DFT results

Compound; Case; Theory; Remark; Result
BuOH adsorbed on amorphous SiO2 with 2.1 OSiMe3 and 2.1 OH per nm²; non-dissociative adsorption, θ = 0.69 nm⁻²; r2SCAN+rVV10; "distant slab atoms move, so it may depend on the cell's size; one small patch, and a learned potential made the glass; the surface is metastable, as it has a lower form"; "surface distortion energy 0.19 eV; E(adsorbate in adsorbed geometry) − E(relaxed free adsorbate) 0.03 eV; interaction energy of the deformed adsorbate and surface -1.15 eV; nonlocal correlation contribution to the adsorption energy (dispersion) -0.36 eV"
GaEt3 adsorbed on amorphous Al2O3 with 7.2 OH per nm²; non-dissociative adsorption, θ = 0.90 nm⁻²; r2SCAN+rVV10; "one small patch, and a learned potential made the glass; the surface is metastable, as it has a lower form"; "surface distortion energy 0.19 eV; E(adsorbate in adsorbed geometry) − E(relaxed free adsorbate) 0.32 eV; interaction energy of the deformed adsorbate and surface -1.97 eV; nonlocal correlation contribution to the adsorption energy (dispersion) -0.53 eV"
HfCp(NMe2)3 adsorbed on Mo(110), with half a layer of O in threefold hollows (2×1); non-dissociative adsorption, θ = 0.89 nm⁻²; r2SCAN+rVV10; at best metastable, as a reacted form is lower in r2SCAN+rVV10; "surface distortion energy 0.80 eV; E(adsorbate in adsorbed geometry) − E(relaxed free adsorbate) 2.98 eV; interaction energy of the deformed adsorbate and surface -5.74 eV; nonlocal correlation contribution to the adsorption energy (dispersion) -1.42 eV"
SiF₂ on the hydroxylated (-111) facet of monoclinic-phase HfO₂ bearing both terminal (2.3 nm⁻²) and bridging (2.3 nm⁻²) OH; non-dissociative adsorption, θ = 0.76 nm⁻²; r2SCAN+rVV10; -; "surface distortion energy 1.05 eV; E(adsorbate in adsorbed geometry) − E(relaxed free adsorbate) 0.11 eV; interaction energy of the deformed adsorbate and surface -3.40 eV; nonlocal correlation contribution to the adsorption energy (dispersion) -0.25 eV; ΔZPVE upon adsorption 0.07 eV; top harmonic vibrational wavenumber of the adsorbate 841 cm-1"
1,3-dimethylimidazol-2-ylidene adsorbed on β-Si3N4(0001) with 6.0 NH2 and 6.0 NH per nm²; non-dissociative adsorption, θ = 0.67 nm⁻²; r2SCAN+rVV10; -; "surface distortion energy 0.03 eV; E(adsorbate in adsorbed geometry) − E(relaxed free adsorbate) 0.01 eV; interaction energy of the deformed adsorbate and surface -0.65 eV; nonlocal correlation contribution to the adsorption energy (dispersion) -0.31 eV"
EtCOOH adsorbed on bare NiAl(110); non-dissociative adsorption, θ = 1.08 nm⁻²; r2SCAN+rVV10; -; "surface distortion energy 0.09 eV; E(adsorbate in adsorbed geometry) − E(relaxed free adsorbate) 0.17 eV; interaction energy of the deformed adsorbate and surface -1.27 eV; nonlocal correlation contribution to the adsorption energy (dispersion) -0.27 eV"
2,2,6,6-tetramethyl-3,5-heptanedione (enol) adsorbed on Si0.5Ge0.5(100)-(2×1), with one H on each dimer atom; non-dissociative adsorption, θ = 0.41 nm⁻²; r2SCAN+rVV10; "one random arrangement of the alloy; at best metastable, as a reacted form is lower in r2SCAN+rVV10"; "surface distortion energy 0.01 eV; E(adsorbate in adsorbed geometry) − E(relaxed free adsorbate) 0.00 eV; interaction energy of the deformed adsorbate and surface -0.53 eV; nonlocal correlation contribution to the adsorption energy (dispersion) -0.43 eV"
SiMe2Cl2 adsorbed on bare Ru(0001); non-dissociative adsorption, θ = 0.99 nm⁻²; r2SCAN+rVV10; at best metastable, as a reacted form is lower in r2SCAN+rVV10; "surface distortion energy 0.07 eV; E(adsorbate in adsorbed geometry) − E(relaxed free adsorbate) 0.03 eV; interaction energy of the deformed adsorbate and surface -1.00 eV; nonlocal correlation contribution to the adsorption energy (dispersion) -0.55 eV"
ZnMe2 adsorbed on a free monolayer of MoS2; non-dissociative adsorption, θ = 0.72 nm⁻²; r2SCAN+rVV10; -; "surface distortion energy 0.00 eV; E(adsorbate in adsorbed geometry) − E(relaxed free adsorbate) 0.01 eV; interaction energy of the deformed adsorbate and surface -0.36 eV; nonlocal correlation contribution to the adsorption energy (dispersion) -0.24 eV"
SiMe4 adsorbed on bare Si(100), with buckled dimers (p(2×2)); non-dissociative adsorption, θ = 0.85 nm⁻²; r2SCAN+rVV10; -; "surface distortion energy 0.01 eV; E(adsorbate in adsorbed geometry) − E(relaxed free adsorbate) 0.02 eV; interaction energy of the deformed adsorbate and surface -0.51 eV; nonlocal correlation contribution to the adsorption energy (dispersion) -0.29 eV"
BuSH adsorbed on bare cubic TaN(100), distorted; non-dissociative adsorption, θ = 0.65 nm⁻²; r2SCAN+rVV10; "the thin slab distorts; the surface is metastable, as it has a lower form"; "surface distortion energy 0.14 eV; E(adsorbate in adsorbed geometry) − E(relaxed free adsorbate) 0.05 eV; interaction energy of the deformed adsorbate and surface -1.57 eV; nonlocal correlation contribution to the adsorption energy (dispersion) -0.54 eV"
SiCl₄(ads) on bare β-phase Mo₂N(001); non-dissociative adsorption, θ = 0.69 nm⁻²; r2SCAN+rVV10; "partly dissociated, with a bond stretched by over 18%; the surface is metastable, as it has a lower form; at best metastable, as a reacted form is lower in r2SCAN+rVV10"; "surface distortion energy 0.49 eV; E(adsorbate in adsorbed geometry) − E(relaxed free adsorbate) 5.06 eV; interaction energy of the deformed adsorbate and surface -7.85 eV; nonlocal correlation contribution to the adsorption energy (dispersion) -0.62 eV; ΔZPVE upon adsorption -0.02 eV; top harmonic vibrational wavenumber of the adsorbate 522 cm-1"
atomic O adsorbed on bare rutile TiO₂(110); coverage of 0.87 nm⁻²; r2SCAN+rVV10; -; "surface distortion energy 1.14 eV; interaction energy of the deformed adsorbate and surface -3.13 eV; nonlocal correlation contribution to the adsorption energy (dispersion) -0.14 eV; ΔZPVE upon adsorption 0.09 eV; top harmonic vibrational wavenumber of the adsorbate 936 cm-1"
SiMe3(NMe2) adsorbed on bare MgO(100); non-dissociative adsorption, θ = 0.71 nm⁻²; r2SCAN+rVV10; -; "surface distortion energy 0.11 eV; E(adsorbate in adsorbed geometry) − E(relaxed free adsorbate) 0.25 eV; interaction energy of the deformed adsorbate and surface -1.23 eV; nonlocal correlation contribution to the adsorption energy (dispersion) -0.48 eV"
GaEt3 adsorbed on Ge(100)-(2×1), with one H on each dimer atom; coverage 0.78 per nm², intact; r2SCAN+rVV10; -; "surface distortion energy 0.02 eV; E(adsorbate in adsorbed geometry) − E(relaxed free adsorbate) 0.08 eV; interaction energy of the deformed adsorbate and surface -0.77 eV; nonlocal correlation contribution to the adsorption energy (dispersion) -0.45 eV"
O₃ on unpassivated GaN(10-10); non-dissociative adsorption, θ = 1.01 nm⁻²; r2SCAN+rVV10; at best metastable, as a reacted form is lower in r2SCAN+rVV10; "surface distortion energy 0.74 eV; E(adsorbate in adsorbed geometry) − E(relaxed free adsorbate) 1.50 eV; interaction energy of the deformed adsorbate and surface -4.93 eV; nonlocal correlation contribution to the adsorption energy (dispersion) -0.20 eV; ΔZPVE upon adsorption 0.05 eV; top harmonic vibrational wavenumber of the adsorbate 914 cm-1"
Zr(NMe2)4 adsorbed on bare TiN(100); non-dissociative adsorption, θ = 0.86 nm⁻²; r2SCAN+rVV10; -; "surface distortion energy 0.61 eV; E(adsorbate in adsorbed geometry) − E(relaxed free adsorbate) 1.69 eV; interaction energy of the deformed adsorbate and surface -5.44 eV; nonlocal correlation contribution to the adsorption energy (dispersion) -1.27 eV"
SiH2I2 adsorbed on amorphous InGaZnO4 with 6.9 OH per nm²; coverage 0.86 per nm², intact; r2SCAN+rVV10; "one small patch, and a learned potential made the glass; the surface is metastable, as it has a lower form; at best metastable, as a reacted form is lower in r2SCAN+rVV10"; "surface distortion energy 0.31 eV; E(adsorbate in adsorbed geometry) − E(relaxed free adsorbate) 0.98 eV; interaction energy of the deformed adsorbate and surface -2.20 eV; nonlocal correlation contribution to the adsorption energy (dispersion) -0.35 eV; ΔZPVE upon adsorption 0.03 eV; top harmonic vibrational wavenumber of the adsorbate 2275 cm-1"
Cl adatom on a bare Re(0001) slab; coverage of 0.95 nm⁻²; r2SCAN+rVV10; -; "surface distortion energy 0.14 eV; interaction energy of the deformed adsorbate and surface -4.27 eV; nonlocal correlation contribution to the adsorption energy (dispersion) -0.21 eV; ΔZPVE upon adsorption 0.03 eV; top harmonic vibrational wavenumber of the adsorbate 266 cm-1"
B₂H₆ adsorbed on the clean Si-Co-Si-terminated CoSi₂(111) surface; non-dissociative adsorption, θ = 0.91 nm⁻²; r2SCAN+rVV10; at best metastable, as a reacted form is lower in r2SCAN+rVV10; "surface distortion energy 0.00 eV; E(adsorbate in adsorbed geometry) − E(relaxed free adsorbate) 0.00 eV; interaction energy of the deformed adsorbate and surface -0.24 eV; nonlocal correlation contribution to the adsorption energy (dispersion) -0.17 eV"
atomic O adsorbed on bare bixbyite In2O3(111); coverage of 0.56 nm⁻²; r2SCAN+rVV10; a bond of the surface opens; "surface distortion energy 1.07 eV; interaction energy of the deformed adsorbate and surface -3.28 eV; nonlocal correlation contribution to the adsorption energy (dispersion) -0.09 eV; ΔZPVE upon adsorption 0.08 eV; top harmonic vibrational wavenumber of the adsorbate 881 cm-1"
HNMe2 adsorbed on bare α-MoO3(010); non-dissociative adsorption, θ = 0.77 nm⁻²; r2SCAN+rVV10; the gap nearly closes, so it's sensitive to the cell and method; "surface distortion energy 0.03 eV; E(adsorbate in adsorbed geometry) − E(relaxed free adsorbate) 0.08 eV; interaction energy of the deformed adsorbate and surface -0.56 eV; nonlocal correlation contribution to the adsorption energy (dispersion) -0.20 eV"
atomic N adsorbed on a free sheet of graphene; coverage of 0.77 nm⁻²; r2SCAN+rVV10; -; "surface distortion energy 1.02 eV; interaction energy of the deformed adsorbate and surface -1.43 eV; nonlocal correlation contribution to the adsorption energy (dispersion) -0.08 eV; ΔZPVE upon adsorption 0.10 eV; top harmonic vibrational wavenumber of the adsorbate 1258 cm-1"
AlMe3 adsorbed on Cu(100), with half a layer of Cl in fourfold hollows (c(2×2)); non-dissociative adsorption, θ = 0.99 nm⁻²; r2SCAN+rVV10; -; "surface distortion energy 0.01 eV; E(adsorbate in adsorbed geometry) − E(relaxed free adsorbate) 0.03 eV; interaction energy of the deformed adsorbate and surface -0.55 eV; nonlocal correlation contribution to the adsorption energy (dispersion) -0.32 eV"
HCl adsorption on AlN(0001) covered by OH on 0.75 and H₂O on 0.25 of the top Al atoms; non-dissociative adsorption, θ = 1.00 nm⁻²; r2SCAN+rVV10; "the slab has an unscreened polarization field; the surface is metastable, as it has a lower form; at best metastable, as a reacted form is lower in r2SCAN+rVV10"; "surface distortion energy 0.04 eV; E(adsorbate in adsorbed geometry) − E(relaxed free adsorbate) 0.01 eV; interaction energy of the deformed adsorbate and surface -0.27 eV; nonlocal correlation contribution to the adsorption energy (dispersion) -0.10 eV; ΔZPVE upon adsorption 0.05 eV; top harmonic vibrational wavenumber of the adsorbate 2767 cm-1"
HCOOH on hydroxylated monoclinic ZrO₂(-111) with 4.5 bridging OH per nm²; non-dissociative adsorption, θ = 0.75 nm⁻²; r2SCAN+rVV10; "at best metastable, as a reacted form is lower in r2SCAN+rVV10; a bond of the surface opens"; "surface distortion energy 0.99 eV; E(adsorbate in adsorbed geometry) − E(relaxed free adsorbate) 1.75 eV; interaction energy of the deformed adsorbate and surface -3.92 eV; nonlocal correlation contribution to the adsorption energy (dispersion) -0.31 eV; ΔZPVE upon adsorption 0.10 eV; top harmonic vibrational wavenumber of the adsorbate 3385 cm-1"